DFT results

With HISS, we obtain for Rb2Ba3Cu2Sb2S10 in P-1 a computed largest energy gap near the Fermi level of 2.935 eV and a computed HOMO-LUMO energy gap ΔE_HL of 2.935 eV.

Calculations on Sn4Ge4S3Se5 in Pm with PBE0 yield a computed largest energy gap near the Fermi level of 1.779 eV and a computed HOMO-LUMO energy gap ΔE_HL of 1.779 eV.

Measurements on undoped MgTe (β, wurtzite, P63mc) find a band gap of 3.49 eV (direct). With HSE06, we obtain for P on the Mg site in wurtzite magnesium telluride (on 1 of 24 sublattice sites) a computed largest energy gap near the Fermi level of 1.479 eV, a computed HOMO-LUMO energy gap ΔE_HL of 1.479 eV, a net μ_spin per cell of 1 μ_B and a maximum spin magnetic moment on a single atom of 0.313 μ_B.

With LDA, we obtain for a neutral Sb vacancy in Cs2SnSb2 in C2/c (simulation box of 30 atoms) (remark: doubtful) a computed largest energy gap near the Fermi level of 0.337 eV.